## BaPbHf2O6 (space group P4/mmm, #123), +1.8% shear strain between [100] and [001]
PBEsol results
remark: doubtful
reciprocal of the direction-averaged inverse hole effective mass: 1.504 m0

## NaLiAl2O4 (space group Pc, #7), -1% biaxial strain in the (100) plane
PBE results
reciprocal of the direction-averaged inverse hole effective mass: 3.064 m0
energy difference ΔE with respect to the unstrained lattice: 1.143 meV per atom
average in-plane stress (σxx + σyy)/2 (tensile > 0): -1.452 GPa

## ordered CdSe0.25Te0.75 (space group P3m1, #156), +2% biaxial strain in the (0001) plane
PBE results
reciprocal of the direction-averaged inverse hole effective mass: 0.135 m0
energy difference ΔE with respect to the unstrained lattice: 5.550 meV per atom
average in-plane stress (σxx + σyy)/2 (tensile > 0): 1.237 GPa

## YSc2InN4 (space group I-4m2, #119)
PBE results
reciprocal of the direction-averaged inverse hole effective mass: 0.394 m0

## zinc-blende Si0.5Ge0.5 (space group F-43m, #216)
optB86b-vdW results
reciprocal of the direction-averaged inverse hole effective mass: 0.143 m0

## chalcopyrite copper gallium sulfide
LDA results
reciprocal of the direction-averaged inverse hole effective mass: 0.257 m0
experiment: hole mass 0.69 m_e (chalcopyrite)

## La3Y3TaNbO14 (space group P1, #1), -0.8% biaxial strain in the (001) plane
SCAN results
reciprocal of the direction-averaged inverse hole effective mass: 1.876 m0

## Rb3Au3Sb2 (space group R-3m, #166), -0.75% uniaxial strain along [0001]
PBE results
reciprocal of the direction-averaged inverse hole effective mass: 0.484 m0
energy difference ΔE with respect to the unstrained lattice: 0.177 meV per atom
uniaxial tensile stress (negative in compression): -0.210 GPa

## ordered W0.5Mo0.5S2, two-dimensional (2D) nanosheet, +0.5% biaxial strain in its plane
GFN1-xTB (tight binding) results
reciprocal of the direction-averaged inverse hole effective mass: 1.127 m0
energy difference ΔE with respect to the unstrained lattice: 0.584 meV per atom
mean in-plane stress (σxx + σyy)/2 (negative in compression): 0.602 N/m

## LaTeCl (space group P4/nmm, #129), -2.4% uniaxial strain along [110]
SCAN results
reciprocal of the direction-averaged inverse hole effective mass: 0.536 m0
energy difference ΔE with respect to the unstrained lattice: 5.429 meV per atom
uniaxial tensile stress (negative in compression): -2.551 GPa

## Sc3InGaN5 (space group Cm, #8)
PBEsol results
reciprocal of the direction-averaged inverse hole effective mass: 0.483 m0

## TiO2 (space group P3121), -0.5% uniaxial strain along [0001]
GFN1-xTB (tight binding) results
remark: doubtful
reciprocal of the direction-averaged inverse hole effective mass: 2.610 m0
experiment: unstrained TiO2 (anatase, I41/amd): hole mass 0.8 m_e (298 K)

## SnGe7SSe7 (space group Pm)
optB88-vdW results
reciprocal of the direction-averaged inverse hole effective mass: 0.442 m0

## magnesium silicon phosphide (space group Pna21, #33)
PBE results
reciprocal of the direction-averaged inverse hole effective mass: 0.453 m0

## NaLiTa2O6 (space group R3, #146)
PBEsol results
remark: doubtful
reciprocal of the direction-averaged inverse hole effective mass: 2.124 m0

## Mg3ZnS4 (space group C2/m)
LAK results
remark: doubtful
reciprocal of the direction-averaged inverse hole effective mass: 0.771 m0

## InAlO3 (space group R3m)
PBE+D3(BJ) results
remark: doubtful
reciprocal of the direction-averaged inverse hole effective mass: 2.487 m0

## PbZnSnSe4 (space group I-4, #82)
PBEsol results
reciprocal of the direction-averaged inverse hole effective mass: 0.848 m0

## PZT 60/40 (space group R3m, #160), -1.2% biaxial strain in the (0001) plane
LDA results
reciprocal of the direction-averaged inverse hole effective mass: 0.721 m0

## MgCdSn2O6 (space group R3, #146), +1.8% shear strain between [11-20] and [0001]
PBE results
reciprocal of the direction-averaged inverse hole effective mass: 2.387 m0
energy difference ΔE with respect to the unstrained lattice: 0.572 meV per atom
shear stress σs: 0.768 GPa

## InGaZnO4 (space group R3m), +0.5% uniaxial strain along [11-20]
PBE results
remark: doubtful
reciprocal of the direction-averaged inverse hole effective mass: 0.983 m0

## Ag2PbP2O7 (space group P-1), -3% uniaxial strain along [100]
PBEsol results
remark: doubtful
reciprocal of the direction-averaged inverse hole effective mass: 2.840 m0

## NaLiCu2S2 (space group Immm, #71)
PBEsol results
remark: doubtful
reciprocal of the direction-averaged inverse hole effective mass: 1.095 m0

## MgZn5O6 (space group Cm), -3.6% biaxial strain in the (001) plane, other dimensions held
PBE results
reciprocal of the direction-averaged inverse hole effective mass: 0.623 m0
energy difference ΔE with respect to the unstrained lattice: 32.25 meV per atom
average in-plane stress (σxx + σyy)/2 (tensile > 0): -12.09 GPa

## Sc2InN3 (space group P-3m1), at 1.5 GPa
revPBE results
reciprocal of the direction-averaged inverse hole effective mass: 0.423 m0

## orthorhombic barium orthosilicate
PBE results
remark: doubtful
reciprocal of the direction-averaged inverse hole effective mass: 2.748 m0

## Ge4SSe7 (space group C2), +0.5% biaxial strain in the (010) plane
r2SCAN+D3(BJ) results
reciprocal of the direction-averaged inverse hole effective mass: 0.542 m0

## Mg2Cd3STe4 (space group Cm, #8), -1.6% uniaxial strain along [010]
PBE results
reciprocal of the direction-averaged inverse hole effective mass: 0.521 m0
energy difference ΔE with respect to the unstrained lattice: 1.147 meV per atom
uniaxial tensile stress (negative in compression): -0.654 GPa

## ScPb2SbO6 (space group P4/mmm), +3.6% biaxial strain in the (100) plane, other dimensions held
r2SCAN+rVV10 results
reciprocal of the direction-averaged inverse hole effective mass: 0.670 m0
energy difference ΔE with respect to the unstrained lattice: 37.77 meV per atom
average in-plane stress (σxx + σyy)/2 (tensile > 0): 11.61 GPa

## WSeTe, two-dimensional (2D) nanosheet
WC results
reciprocal of the direction-averaged inverse hole effective mass: 0.546 m0

## GeBi3SbSe7 (space group P3m1)
r²SCAN results
reciprocal of the direction-averaged inverse hole effective mass: 0.272 m0

## MgNiO2 (space group R-3m, #166)
PBEsol results
remark: doubtful
reciprocal of the direction-averaged inverse hole effective mass: 4.015 m0